First-principles data

plattnerite (PbO2), uniaxial strain ε = -1% along [001] by SevenNet-l3i5 (machine-learned potential) -> energy relative to the unstrained cell 0.673 meV/atom, uniaxial stress, positive in tension -1.475 GPa